Computed values

Crystal	Case	Theory	Remark	Log10 of the desorption rate constant in s⁻¹ (200 °C)	Log10 of the desorption rate constant in s⁻¹ (300 °C)	Log10 of the desorption rate constant in s⁻¹ (400 °C)
AlI3/Ni2Al3(10-11) (Al-terminated)	-	detailed balance with unit sticking on optB88-vdW//rev-vdW-DF2	the same calculation in rev-vdW-DF2 missed its lab check on binding energies; some starts fell apart, so it may be short-lived	-14.2	-8.8	-5.0
Al(C2H5)2(dmap) adsorbed on Al/Cu-terminated η2-CuAl(001) (axes b < c < a)	dmap: 1-dimethylamino-2-propoxide	detailed balance with unit sticking on r2SCAN+rVV10//rev-vdW-DF2	the same calculation in rev-vdW-DF2 missed its lab check on binding energies	-5.4	-1.1	1.8
adsorbed Al(CH3)I2 on the Al-terminated ZrAl3(110) slab in the D0₂₃ structure	-	detailed balance with unit sticking on rev-vdW-DF2	this method missed its lab check on binding energies; some starts fell apart, so it may be short-lived	-2.7	0.9	3.3
CH2CNH/NiAl(100) (Al-terminated)	-	detailed balance with unit sticking on r2SCAN+rVV10//rev-vdW-DF2	the same calculation in rev-vdW-DF2 missed its lab check on binding energies	-19.8	-13.1	-8.5
chd adsorbed on Al/Ru-terminated RuAl(110)	chd: 1,3-cyclohexadiene	detailed balance with unit sticking on RPBE//rev-vdW-DF2	the same calculation in rev-vdW-DF2 missed its lab check on binding energies	10.6	11.8	12.7
CH3CHCHN(CH3)CH3 on Al/Cu-terminated θ-CuAl2(101)	-	detailed balance with unit sticking on optB88-vdW//rev-vdW-DF2	the same calculation in rev-vdW-DF2 missed its lab check on binding energies	7.5	9.2	10.4
cyclo-[CH(SiI3)CHCHCHCH] on Si-terminated Mo5Si3(110)	-	detailed balance with unit sticking on rev-vdW-DF2	this method missed its lab check on binding energies; some starts fell apart, so it may be short-lived	0.8	4.2	6.5
MeCpH(ads) on Ir(100)	MeCpH: 1-methylcyclopentadiene	detailed balance with unit sticking on r2SCAN+rVV10//rev-vdW-DF2	the same calculation in rev-vdW-DF2 missed its lab check on binding energies	-17.6	-11.2	-6.7
C2H2 adsorbed on Si-terminated ZrSi2(021) (c < a < b)	-	detailed balance with unit sticking on r2SCAN+rVV10//rev-vdW-DF2	the same calculation in rev-vdW-DF2 missed its lab check on binding energies	-11.5	-6.5	-3.0
HfI4 adsorbed on Hf/N-terminated HfN(100)	-	detailed balance with unit sticking on optB88-vdW//rev-vdW-DF2	the same calculation in rev-vdW-DF2 missed its lab check on binding energies	-33.6	-24.6	-18.3
Al(CH3)F2 on Rh(100)	-	detailed balance with unit sticking on optB88-vdW//rev-vdW-DF2	the same calculation in rev-vdW-DF2 missed its lab check on binding energies; some starts fell apart, so it may be short-lived	3.1	5.4	6.9